{"compound": "a bilayer of BiTeI (I-Bi-Te from the bottom) on BiTeI (Te-Bi-I from the bottom) midway between AbC AbC and AbC BcA stacking", "system": "sites lettered from the bottom, anions in capitals", "method": "r2SCAN+rVV10", "remark": "not checked against measurements", "relative energy with respect to AbC AbC stacking [meV per unit cell]": 17.91, "spacing of the atomic planes bounding the van der Waals gap [Å]": 3.496}
{"compound": "parallel bilayer of CdI2-type ZnI2 in AbC CaB stacking", "system": "stacking written from the bottom layer up, anion sites capitalized", "method": "r2SCAN+rVV10", "remark": "not checked against measurements", "relative energy with respect to AbC AbC stacking [meV per unit cell]": 66.85, "spacing of the atomic planes bounding the van der Waals gap [Å]": 4.244}